Simulation summary

| formula | system | theory | remark | lg(k_des/s⁻¹) at T = 200 °C | lg(k_des/s⁻¹) at T = 300 °C | lg(k_des/s⁻¹) at T = 400 °C |
|---|---|---|---|---|---|---|
| PF3_ads on iridium (111) | - | detailed balance with unit sticking on r2SCAN+rVV10//rev-vdW-DF2 | the same calculation in rev-vdW-DF2 missed its lab check on binding energies | -8.8 | -4.4 | -1.4 |
| SiHF3 adsorbed on Si-terminated tetragonal MoSi2(112) | - | detailed balance with unit sticking on r2SCAN+rVV10//rev-vdW-DF2 | the same calculation in rev-vdW-DF2 missed its lab check on binding energies | 12.8 | 13.1 | 13.3 |
| SiH3Cl_ads on tungsten (110) | - | detailed balance with unit sticking on r2SCAN+rVV10//rev-vdW-DF2 | the same calculation in rev-vdW-DF2 missed its lab check on binding energies; some starts fell apart, so it may be short-lived | -17.6 | -11.6 | -7.5 |
| C2H4 adsorbed on Si-terminated IrSi(011) (axes b < a < c) | - | detailed balance with unit sticking on optB88-vdW//rev-vdW-DF2 | the same calculation in rev-vdW-DF2 missed its lab check on binding energies | 6.2 | 8.1 | 9.4 |
| Zn(Me-amd)(C2H5) adsorbed on Ni(111) | Me-amd: N,N'-dimethylacetamidinate | detailed balance with unit sticking on r2SCAN+rVV10//rev-vdW-DF2 | the same calculation in rev-vdW-DF2 missed its lab check on binding energies; some starts fell apart, so it may be short-lived | -9.6 | -4.3 | -0.6 |
| Hhfac adsorbed on Cu(111) | Hhfac: hexafluoroacetylacetone (enol) | detailed balance with unit sticking on r2SCAN+rVV10//rev-vdW-DF2 | the same calculation in rev-vdW-DF2 missed its lab check on binding energies | 10.7 | 11.8 | 12.5 |
| CH3 on the Si/Ti-terminated C54 TiSi2(131) surface (a < b < c setting) | - | detailed balance with unit sticking on rev-vdW-DF2 | this method missed its lab check on binding energies | -7.0 | -2.9 | -0.1 |
| SiF2I2/NiSi2(111) (Si-terminated) | - | detailed balance with unit sticking on optB88-vdW//rev-vdW-DF2 | the same calculation in rev-vdW-DF2 missed its lab check on binding energies | 11.2 | 12.1 | 12.8 |
| CH3Cl adsorbed on Si-terminated TiSi(210) (axes b < c < a) | - | detailed balance with unit sticking on r2SCAN+rVV10//rev-vdW-DF2 | the same calculation in rev-vdW-DF2 missed its lab check on binding energies | 7.7 | 8.9 | 9.8 |
| AlBr_ads on molybdenum (321) | - | detailed balance with unit sticking on rev-vdW-DF2 | this method missed its lab check on binding energies; some starts fell apart, so it may be short-lived | -23.5 | -16.6 | -11.8 |
| HCN/Al3Ta(110) (Al-terminated) | - | detailed balance with unit sticking on RPBE//rev-vdW-DF2 | the same calculation in rev-vdW-DF2 missed its lab check on binding energies | 11.3 | 12.3 | 13.0 |
| N2/δ-Ni2Si(100) (Ni-terminated, axes b < a < c) | - | detailed balance with unit sticking on rev-vdW-DF2 | this method missed its lab check on binding energies | 6.0 | 7.5 | 8.6 |
| CH3NCCH2 adsorbed on Ru(10-11) | - | detailed balance with unit sticking on rev-vdW-DF2 | this method missed its lab check on binding energies | -17.7 | -11.3 | -6.9 |
| MoO2I/Mo3Si(110) (Si-terminated) | - | detailed balance with unit sticking on optB88-vdW//rev-vdW-DF2 | the same calculation in rev-vdW-DF2 missed its lab check on binding energies | -29.4 | -21.0 | -15.1 |
| HF/Al3Ti(110) (Al-terminated) | - | detailed balance with unit sticking on r2SCAN+rVV10//rev-vdW-DF2 | the same calculation in rev-vdW-DF2 missed its lab check on binding energies | 10.8 | 11.1 | 11.4 |
| atomic I adsorbed on Mo/N-terminated β-Mo2N(001) | - | detailed balance with unit sticking on optB88-vdW//rev-vdW-DF2 | the same calculation in rev-vdW-DF2 missed its lab check on binding energies | -26.0 | -19.0 | -14.1 |